Simulation summary

According to r²SCAN, Y6RuO12 [R-3] has an elongation ratio of the Wulff shape of 1, a Wulff shape flatness of 1.07, a surface area fraction of the dominant form on the equilibrium crystal shape of 72 %, an average surface energy of the equilibrium crystal shape of 0.89 J m⁻², a ΔEf (5 nm particle) of -3.172 eV/atom and a Wulff crystal sphericity of 0.84.

According to r²SCAN, Ba2Sc2O5 [Pc] has a cell volume per atom of 16.1 A^3/atom.